r2SCAN meta-GGA predicts that the (001) surface of NbV3C2 (Imma) has a surface energy σ of 3.03 J/m².
r2SCAN meta-GGA gives Ba₄HgSn₁₁O₁₆ (100) (Pm) (remark: may be polar) a surface energy σ of 0.46 J/m².
r2SCAN meta-GGA predicts that ZrTi₂ (213̄1) (P6/mmm) has a surface energy σ of 2.01 J/m².
r2SCAN meta-GGA gives the (10-11) surface of Ba3FeNb2O9 (P-3m1) a surface energy σ of 1.05 J/m².
r2SCAN meta-GGA predicts that half-Heusler ZrRuTe (111) (remark: may be polar) has a surface energy σ of 1.59 J/m².
r2SCAN meta-GGA gives TbRhGe (101) (Pnma) a surface energy σ of 1.17 J/m².
r2SCAN meta-GGA predicts that CeCuGe₂ (111) (Cmcm) has a surface energy σ of 1.02 J/m².
r2SCAN meta-GGA gives Zr₇Pd₃ (303̄1) (P6₃mc) a surface energy σ of 1.68 J/m².
r2SCAN meta-GGA gives WMo (111) (Cmmm) a surface energy σ of 3.28 J/m².
r2SCAN meta-GGA gives Al₃BC (112̄0) (P6₃cm) a surface energy σ of 1.69 J/m².
r2SCAN meta-GGA predicts that In₂₄Al₇SbN₃₂ (11̄1) (P1) has a surface energy σ of 1.42 J/m².
r2SCAN meta-GGA predicts that MgAu₂Ga (101̄3) (P6₃/mmc) has a surface energy σ of 1.00 J/m².
r2SCAN+rVV10 gives TaNb₅C₄ (100) (C2/m) a surface energy σ of 2.54 J/m².
r2SCAN meta-GGA gives mu-Nb₇Co₆ (011̄2) a surface energy σ of 2.73 J/m².
r2SCAN meta-GGA gives TbNiZn (101̄0) (P6̄2m) (without spin polarization) a surface energy σ of 1.41 J/m².
r2SCAN meta-GGA gives the (11-20) surface of ScPd5 (P6/mmm) (remark: perhaps lowered by a distortion) a surface energy σ of 0.98 J/m².
r2SCAN meta-GGA gives the (10-10) surface of LaMg2ZnP3 (P63/mmc) a surface energy σ of 0.74 J/m².
r2SCAN+U predicts that the (100) surface of CaFeO(AsO4) (C2/c) has a surface energy σ of 0.44 J/m².
r2SCAN meta-GGA gives the (011) surface of Li2W2O7 (P-1) a surface energy σ of 0.38 J/m².
r2SCAN meta-GGA predicts that Sc₂Nb₃Ge₃ (011) (Amm2) has a surface energy σ of 1.92 J/m².
r2SCAN+rVV10 predicts that Sb₂TeS₅ (110) (Cmcm) (remark: perhaps lowered by a distortion) has a surface energy σ of 0.14 J/m².
r2SCAN+rVV10 gives orthorhombic InS (100) (Pnnm) a surface energy σ of 0.65 J/m².
r2SCAN meta-GGA predicts that Sn₃Se₄ (210) (Pbam) has a surface energy σ of 0.10 J/m².
r2SCAN meta-GGA predicts that Cu₈Mg₄Ge₄PTe₁₅ (201̄) (Cm) has a surface energy σ of 0.40 J/m².
r2SCAN meta-GGA predicts that Hf₄GaN₂ (202̄1) (P6₃/mmc) has a surface energy σ of 1.94 J/m².
r2SCAN meta-GGA predicts that the (111) surface of TiZn2Al (P4/mmm) has a surface energy σ of 1.84 J/m².
r2SCAN meta-GGA predicts that the (401) surface of SnNbO4 (Cm) has a surface energy σ of 0.72 J/m².
DFT (PBEsol) gives the (211) surface of GaPb2Sb (I-42d) a surface energy σ of 0.38 J/m².
r2SCAN+rVV10 gives the (111) surface of TaIrSi (Pnma) a surface energy σ of 3.00 J/m².
r2SCAN meta-GGA gives the (311) surface of Ti6PdGaN2 (Fm-3m) a surface energy σ of 2.31 J/m².
r2SCAN meta-GGA gives Mg₃Pd₃Au₂ (041) (Pbam) a surface energy σ of 1.18 J/m².
r2SCAN meta-GGA gives the (11-2) surface of Sn2OF5 (C2/m) a surface energy σ of 0.46 J/m².